First-principles data

At the rev-vdW-DF2 level, AlClF2 adsorbed on Al/Ru-terminated RuAl(110) (remark: this method missed its lab check on binding energies; some starts fell apart, so it may be short-lived) shows a Gibbs adsorption energy within the harmonic approximation at 200 °C and 10 Pa of -0.73 eV, a Gibbs adsorption energy within the harmonic approximation at 300 °C and 10 Pa of -0.48 eV and a Gibbs adsorption energy within the harmonic approximation at 400 °C and 10 Pa of -0.23 eV.